amorphous SiO2 with 4.1×10¹⁴ OH/cm², PH3 adsorbed, 1.45 nm² cell / HSE06-D3(BJ)//r2SCAN+rVV10 (remark: not checked against measurements; one patch of a glass that a learned potential made; the slab has a lower form) / non-dissociative adsorption energy (negative if bound) -0.56 eV
freestanding (001)-oriented tetragonal ZrO2 (P42/nmc) thin film with a thickness of 3 cation layers, indexed on a 3.6 × 3.6 × 5.2 Å cell, bare / one-shot HSE06 on r2SCAN+rVV10 orbitals and geometries (remark: not checked against measurements; the k-mesh can miss a band edge) / bulk-referenced electron affinity (average of the two surfaces) 2.81 eV
an extra Cu atom in amorphous SiOCN with 11% H, charge +1, Fermi level at mid-gap, mean over cells' lowest sites / r2SCAN+rVV10 on r2SCAN geometries (remark: not checked against measurements; the glass is a bond-switching model) / solution energy relative to bulk Cu 2.01 eV / solution energy relative to a free Cu atom -2.12 eV
amorphous InGaZnO4 (cooled at 270 K/ps), In atom (bonded to 5 O; 2.87 Å from the defect) at an O vacancy (charge +2; the missing O was bonded to 1 In, 1 Ga and 1 Zn; nearest metals Ga at 1.7 Å, Zn at 2.4 Å, In at 2.9 Å, Zn at 3.1 Å and In at 3.6 Å) / LAK on r2SCAN geometries (remark: such values missed their lab check, which had only other elements; a learned potential made the glass; the structure isn't a minimum in HSE06) / ¹¹⁵In quadrupolar coupling constant C_Q 300 MHz
amorphous In-Ga-Zn-O (In:Ga:Zn = 3:2:1), O atom (bonded to 3 In and 1 Ga; 3.17 Å from the defect) at interstitial H (charge +1; as a hydroxyl; nearest metals Ga at 2.4 Å, Ga at 2.7 Å, In at 2.8 Å, Ga at 3.1 Å and Ga at 3.4 Å) / LAK on r2SCAN geometries (remark: such values missed their lab check; a learned potential made the glass) / ¹⁷O quadrupolar coupling constant C_Q 2.35 MHz
Ga,Ta-codoped polar orthorhombic ZrO2 (Pca2₁) with 6.25% Ga and 6.25% Ta on the cation sites, stress-free, one quasi-random Zr28Ga2Ta2O64 cell / HSE06 (remark: not checked against measurements) / orientationally averaged ε_∞ 4.68
polar orthorhombic (Pca21) HfO2 with Al on 6.25% of the cation sites and compensating vacancies on 1.56% of the O sites, (001) film at -1% biaxial strain, one quasi-random Hf30Al2O63 cell, lowest unconstrained path found for polarization reversal in 32 formula units / HSE06 on r2SCAN+rVV10 geometries / calculated E_g (at the transition state) 5.47 eV
bare Au(111) substrate, ordered monolayer of the thiol C12H10S (R-SH → RS* + ½ H2, R = biphenyl-4-yl), 3.92 molecules per nm², 2 per cell / rev-vdW-DF2 (remark: not checked against measurements; without the herringbone reconstruction) / φ (uncoated substrate) 5.49 eV
isolated system of one neutral titanium atom and one neutral lead atom, lowest electronic state found, head-on collision, by centre-of-mass energy / scalar-relativistic MP2 (remark: not checked against measurements) / turning-point distance for a collision energy of 300 eV 0.894 Å / turning-point distance for a collision energy of 1000 eV 0.652 Å / turning-point distance for a collision energy of 3000 eV 0.4639 Å
the reaction Ni(EtCp)* → Ni* + (EtCp)* on Ni-terminated δ-Ni2Si(100) (axes b < a < c) / optB88-vdW//rev-vdW-DF2 (remark: the same calculation in rev-vdW-DF2 missed its lab check) / reaction barrier measured from the adsorbed reactant 0.71 eV
gaseous In(SH)2, name: bis(sulfanyl)indium / ωB97M-V without VV10//ωB97X-D3(BJ) / electric dipole moment 2.67 D
amorphous Al2O3 with 7.2 F per nm², Ta atom (bonded to 5 Cl, and to O of the surface) of intact adsorbed TaCl5, coverage 0.90 per nm² / PBEsol ΔSCF on r2SCAN+rVV10 geometries (remark: not checked against measurements; one small patch, and a learned potential made the glass; the surface is metastable, as it has a lower form; a bond of the surface opens; less sure for a transition metal in a compound) / Ta 4f7/2 core-level shift with respect to Ta bound to 5 Cl atoms in gaseous TaCl5 -0.60 eV
amorphous In-Ga-Zn-O (In:Ga:Zn = 1:1:2), Ga atom (with a share of the trapped electrons; neighbours O at 1.90, 1.93 and 2.06 Å; nearest metal Zn at 2.67 Å; 3.5 Å from the defect) at an O vacancy holding one H (charge -1; as H on metal; the missing O was bonded to 2 Ga and 1 Zn; nearest metals Ga at 1.6 Å, Zn at 2.0 Å, In at 3.0 Å, Zn at 3.2 Å and Zn at 3.4 Å) / LAK on r2SCAN geometries (remark: such values missed their lab check; a learned potential made the glass; it may ionize in a larger cell; metals trap two of the electrons, and in HSE06 such forms are almost never as stable as charge +1; includes a lasting rearrangement of the glass; the sign means little, as η is near 1) / nuclear quadrupole coupling constant C_Q of ⁷¹Ga 21.5 MHz / quadrupolar asymmetry parameter η_Q 0.91
amorphous In-Ga-Zn oxide (In:Ga:Zn = 1:2:1), O atom (bonded to 2 In, 1 Ga and 1 Zn; 2.96 Å from the defect) at interstitial H (charge -1; as a hydroxyl; nearest metals Ga at 2.3 Å, In at 2.4 Å, Ga at 2.6 Å, Zn at 2.6 Å and In at 2.6 Å) / r²SCAN (remark: such values missed their lab check; a learned potential made the glass; metals trap two of the electrons, and in HSE06 such forms are almost never as stable as charge +1; includes a lasting rearrangement of the glass) / ¹⁷O quadrupolar coupling constant C_Q 2.35 MHz / quadrupolar asymmetry parameter η_Q 0.66
AlN(10-10), with one NH2 on each top Al and one H on each top N, after adsorbing 4.3 HCl per nm², 0.93 nm² cell / r2SCAN+rVV10 / Q_Bader (mean, before modification) of surface N that ends up bonded to 1 added H -1.55 e / final-state mean Bader charge of surface nitrogen bonded to 1 added H -1.49 e
gas-phase dissociation Hf(MeCp)2Me(OMe) → Hf(MeCp)Me(OMe) + MeCp / PBE0-D3(BJ)//ωB97X-D3(BJ) (remark: not checked against measurements) / dissociation energy at 0 K 3.93 eV
molybdenum (Mo) (space group Im-3m, #229), Ir_Mo at the 1/2⟨111⟩ screw dislocation, Burgers vector 1/2⟨111⟩, line along ⟨111⟩, one defect per 8.1 Å of line / PBEsol (remark: the same calculation in r2SCAN missed its lab check in other metals) / defect–dislocation interaction energy, with attraction counted as positive 0.83 eV
H-terminated GaN(000-1), reaction Al(CH3)3(g) + H* → Al(CH3)2* + CH4(g) (exchange with a surface group; the molecule's C atom bonds to the surface group's H atom, and the rest of the molecule stays on the surface) at a surface N atom, H on three top atoms in four, 1.05 nm² cell / rev-vdW-DF2//r2SCAN+rVV10 (remark: not checked against measurements) / adsorption energy prior to reaction, negative for binding -2.05 eV / reaction energy from separated reactants to separated products -1.57 eV / reaction energy excluding product desorption (separated reactants to adsorbed products) -1.76 eV / energy cost of desorbing the gaseous product from the surface 0.18 eV
β-silicon nitride, defect pair of C at the Si position and B at the Si position, charge +1, Cs symmetry, atom: the defect's B, with 4 N as neighbours / r²SCAN (remark: further local modes may be missing) / ω_E (stiffest axis, all other atoms clamped) 748 1/cm / Einstein wavenumber along the intermediate principal axis (all other atoms fixed) 743 1/cm / lowest vibrational wavenumber from the single-atom partial Hessian (all other atoms frozen) 627 1/cm
surface-bound CN on silicon-terminated tetragonal MoSi2(112) / rev-vdW-DF2 (remark: this method missed its lab check) / ΔE_form with CH4, NH3 and H2 gases as the energy reference 2.31 eV
trimolybdenum silicide (Mo3Si) (space group Pm-3n, #223), Ge at the Mo position / PBEsol (remark: not checked against measurements) / relative formation energy of Ge (most stable site = 0) under extreme Mo-rich conditions, at which a native defect forms at no energy cost 3.80 eV / relative formation energy of Ge (most stable site = 0) under extreme Si-rich conditions, at which a native defect forms at no energy cost 0.08 eV / formation energy relative to the most stable Ge site, at the midpoint of the chemical potential range 1.94 eV
Ir (space group Fm-3m), B migration by the interstitial mechanism, at the highest saddle for diffusion in three dimensions, B next to 4 Ir / r²SCAN / net Bader charge of boron 1.05 e / QTAIM atomic basin volume of B 3.9 Å³
calcium-doped cubic rocksalt Al0.67Sc0.33N (12.5% of cation sites) with a compensating nitrogen deficiency of 4.17% of the N sites, stress-free, one quasi-random Al26Sc16Ca6N46 cell / r2SCAN+rVV10 / effective coordination number (ECN) of Al 5.0 / average first-shell bond length of Al 2.034 Å / effective coordination number (ECN) of Sc 5.5 / average first-shell bond length of Sc 2.182 Å / effective coordination number (ECN) of Ca 5.3 / average first-shell bond length of Ca 2.357 Å
ZrAu3 (space group Pmmn), r2SCAN structure, axes a < c < b / PBEsol + Boltzmann transport with a constant mean free path (remark: the same calculation in r2SCAN missed its lab check; the mean Hall coefficient's sign depends on the scattering that is assumed; so anisotropic that a polycrystal's value can lie far from the mean) / ordinary R_H (B ∥ a, B → 0, 295 K) -0.728 ×10⁻¹⁰ m³/C / 295 K ordinary Hall coeff. (low field, B along b, − for electrons, + for holes) 0.395 ×10⁻¹⁰ m³/C / ordinary weak-field Hall coefficient at 295 K with the field along the c axis (negative for electron-like carriers) 0.589 ×10⁻¹⁰ m³/C / direction-averaged ordinary low-field Hall coefficient R_H at 295 K (negative for electrons) 0.085 ×10⁻¹⁰ m³/C